Calculated properties

Fe₃Co₂Ni₇ (Pmmm, No. 47) by rSCAN → magnetization M 1.44 μB/atom
Pb4CrBi3O13 (R3m) by r2SCAN meta-GGA → magnetization M 0.14 μB/atom
SrFeO2 (P4/mmm), +0.8% biaxial strain in the (001) plane by GGA-PBE → magnetization M 0.75 μB/atom
AlMoCo₆ (P6̄m2, No. 187), +0.8% biaxial strain in the (11-20) plane by GGA-PBE → magnetization M 0.62 μB/atom
MnCoAs4 (P2/m), -1% biaxial strain in the (001) plane by DFT-LDA → magnetization M 0.12 μB/atom
ReSeTe (P6̄m2, No. 187) by DFT-LDA → magnetization M 0.00 μB/atom
fcc Fe (Fm-3m) by GGA-PBEsol (remark: not the ground state) → magnetization M 0.42 μB/atom; vs expt.: Fe (fcc, Fm-3m): saturation moment per atom 2.5 μB (film, metastable fcc, epitaxial, high-spin, lattice constant 3.65 A)
MnRhNiSn (F4̄3m, No. 216) by r2SCAN meta-GGA → magnetization M 1.22 μB/atom; vs expt.: MnRhNiSn (L2_1 Heusler, Fm-3m): saturation moment per atom 1.01 μB
Cs2MoLiF6 (Fm-3m) by PW91 → magnetization M 0.30 μB/atom
Cr2O3 (R-3c), +1% biaxial strain in the (0001) plane by LAK → magnetization M 0.00 μB/atom
V6Ni11B4C (C2/m) by GGA-PBE → magnetization M 0.03 μB/atom
VSSe (P3m1, No. 156), -1% biaxial strain in the (0001) plane by PBE+D3(BJ) → magnetization M 0.26 μB/atom